DFT results

r²SCAN+U predicts that AgMgCo2F8 (space group Amm2) has a heat of formation of -2.44 eV/atom. r2SCAN gives ScHfPd6 (space group P4/mmm, no. 123) a heat of formation of -0.90 eV/atom. r²SCAN+rVV10 predicts that ZnSb2O3Cl2 (space group Pnma, no. 62) has a heat of formation of -1.47 eV/atom. r2SCAN gives VPdAu (space group I4mm, no. 107) a heat of formation of -0.23 eV/atom. r²SCAN+rVV10 gives KHg5Br11 (space group C2/m) a heat of formation of -0.71 eV/atom. r2SCAN predicts that Mn2Pd9Au (space group P4/mmm) has a heat of formation of -0.27 eV/atom. r2SCAN predicts that NdSm3Cu2O8 (space group P4mm, no. 99) has a heat of formation of -2.88 eV/atom. r2SCAN predicts that ordered Sc3Hf0.5Zr1.5 (space group P2_1/m, no. 11) has a heat of formation of 0.05 eV/atom. r²SCAN+U gives BaFe(SO4)2 (space group P-1, no. 2) a heat of formation of -2.08 eV/atom. r2SCAN gives YScAuZn (space group F-43m, no. 216) a heat of formation of -0.62 eV/atom. r2SCAN gives Pb2TiO(SeO3)2ClF (space group P2_1, no. 4) a heat of formation of -1.73 eV/atom. r²SCAN+rVV10 predicts that TlCe4S8 (space group C2/m) has a heat of formation of -1.80 eV/atom. r2SCAN predicts that Cs5Au4Cl (space group Immm, no. 71) has a heat of formation of -0.69 eV/atom. r2SCAN gives Y5TiP6 (space group C2/m) a heat of formation of -1.71 eV/atom. r2SCAN gives CsLa(SeO4)2 (space group P-3, no. 147) a heat of formation of -1.69 eV/atom. r2SCAN gives Li3Ag2Cl6 (space group C2/m, no. 12) a heat of formation of -1.35 eV/atom. r2SCAN gives NbAgAu2 (space group P4/mmm) a heat of formation of -0.12 eV/atom. r²SCAN+rVV10 gives KPdHCl6 (space group P-1, no. 2) a heat of formation of -0.98 eV/atom. r2SCAN predicts that Sr7Ca2Al3O12F3 (space group P1, no. 1) has a heat of formation of -3.37 eV/atom. r²SCAN+U predicts that Ni7(PO4)6 (space group C2/m) has a heat of formation of -1.86 eV/atom. r2SCAN gives Mg2ZnIrO6 (space group R3) a heat of formation of -1.79 eV/atom. r²SCAN+rVV10 gives C14H10O4 (space group P2/c, no. 13) a heat of formation of -0.31 eV/atom. r2SCAN predicts that CuCmOS (space group P4/nmm, no. 129) has a heat of formation of -2.12 eV/atom. r2SCAN predicts that K2PrIO6 (space group Fm-3m, no. 225) has a heat of formation of -1.82 eV/atom.